vdW-DF-cx predicts that Zn2Au (space group I4/mmm) has a lowest optical phonon frequency at Γ (imaginary shown as negative) of 142.2 cm-1.
PBE gives Cu (space group Fm-3m) a K0 of 142 GPa. Experiment gives it a bulk modulus of 138 GPa (293 K).